Calculated properties

| formula | symmetry | theory | remark | result |
|---|---|---|---|---|
| LaScZn2 | Fm-3m | PBEsol+SOC | doubtful: the average over energy may be far from the value at the Fermi level itself, and can even change the other way | density of states within about 0.2 eV of the Fermi level 1.198 states/eV per atom |
| fcc ruthenium | - | LAK | - | density of states within about 0.2 eV of the Fermi level 1.094 states/eV per atom; mean Fermi velocity 6.817 10⁵ m/s; energy relative to the hcp structure 118.6 meV/atom |
| TiIr2 | Cmmm | WC | - | density of states within about 0.2 eV of the Fermi level 0.594 states/eV per atom |
| TaSb4 | C2/c | PBEsol+SOC | - | density of states within about 0.2 eV of the Fermi level 0.459 states/eV per atom |